DFT results

- the reaction AlH(CH3)2* → Al(CH3)2* + H* on Al-terminated γ-TiAl(110) precovered with 4.4 N(CH3)2 per nm², 1.37 nm² cell: harmonic transition-state theory on r²SCAN+rVV10//rev-vdW-DF2 (remark: the same calculation in rev-vdW-DF2 missed its lab check on clean surfaces' barriers; the layer rearranges into a higher form than its reference, and a lower one may exist; the slab's lower magnetic state isn't used) lg(k_rev/s⁻¹) at 300 °C, site-normalised, unit coverages 4.8, decadic logarithm of the reactive sticking coefficient at 300 °C in the absence of blocking by the layer 0.0